Simulation summary

Calculations on tricarbonyl(trimethylenemethane)ruthenium adsorbed on a full inhibitor layer of benzotriazole (bound by benzotriazole → C6H5N3*; 1.9 per nm²), less one molecule per cell, on bare Ru(0001) (1.57 nm² cell) with r2SCAN+rVV10 yield a nearest-neighbor distance from the molecule's C to surface Ru of 1.97 Å, a h(Ru) of the precursor above the uppermost heavy atom of the unperturbed layer of 0.0 Å and a net Bader charge of the adsorbed molecule of -1.41 e.